DFT results

According to r2SCAN, NiCr$_{5}$V$_{6}$ in Immm, orthorhombic has a Drude plasma frequency of 4.17 eV, a r.m.s. Fermi speed of 3.33 ×10⁵ m/s, a bulk resistivity × electron mean free path of 11.2 ×10⁻¹⁶ Ω m², a lowest Drude plasma frequency of 3.68 eV, a maximum plasma energy ħω_p of 4.71 eV and a ρ$_{0λ}$ along the best axis of 8.91 ×10⁻¹⁶ Ω m².